At the SCAN level, CuNiScY (space group F-43m, #216) shows a density of states within about 0.2 eV of the Fermi energy of 0.698 states/eV per atom and a mean magnitude of the group velocity on the Fermi surface of 4.945 10⁵ m/s. According to DFT (LDA), MgScIrSn (space group F-43m) has a computed minimum direct energy gap of 0.926 eV.